Computed values

Ba32Ga12O in P-1; r2SCAN+rVV10; bulk modulus B_0 14 GPa
K3BiTe3 in P2_13; r2SCAN+rVV10; bulk modulus B_0 13 GPa
Ti15O14N7 in P-3; r2SCAN meta-GGA; bulk modulus B_0 138 GPa
Ca2PtSi3 in Fmmm; r2SCAN meta-GGA; bulk modulus B_0 81 GPa
Y4Cd3F18 in I-43m; DFT (PBEsol); bulk modulus B_0 79 GPa
Ba2Sc8ZrPd8Sb9S2 in I-4m2; DFT (PBEsol); bulk modulus B_0 91 GPa
K4Mg25 in I-43m; r2SCAN meta-GGA; bulk modulus B_0 27 GPa
Rh2Se3 in R-3; r2SCAN+rVV10; bulk modulus B_0 75 GPa
Hf5SiN3 in P6_3mc; r2SCAN meta-GGA; bulk modulus B_0 208 GPa
RaHfS3 in Pnma; r2SCAN+rVV10; bulk modulus B_0 57 GPa
Sn2Se3 in R-3m; r2SCAN+rVV10; bulk modulus B_0 36 GPa
schafarzikite-type MgSb2O4; r2SCAN meta-GGA; bulk modulus B_0 57 GPa
CoNi3 in R-3m; r2SCAN meta-GGA; bulk modulus B_0 219 GPa
Li32Hf16AsN31 in P3m1; r2SCAN meta-GGA; bulk modulus B_0 134 GPa
PrGa2Al2 in I4/mmm; r2SCAN meta-GGA; bulk modulus B_0 81 GPa
KSr2Mg2O2F5 in I4/mmm; r2SCAN+rVV10; bulk modulus B_0 92 GPa
H2SiCO in P-62m; r2SCAN+rVV10; bulk modulus B_0 26 GPa
Au2AsP2 in C2/m; r2SCAN meta-GGA; bulk modulus B_0 89 GPa
KSr3Ir2Ta2O12 in Pn-3; r2SCAN meta-GGA; bulk modulus B_0 197 GPa
YRhO3 in Cmcm; r2SCAN meta-GGA; bulk modulus B_0 216 GPa
CsIn2GaTh3Te3 in Cm; r2SCAN+rVV10; bulk modulus B_0 37 GPa
Th4Te5 in I4/m; r2SCAN meta-GGA; bulk modulus B_0 61 GPa
Ir2SiTe3 in P2_1; r2SCAN+rVV10; bulk modulus B_0 146 GPa
Cu2HgSiTe3Se in Cm; r2SCAN+rVV10; bulk modulus B_0 59 GPa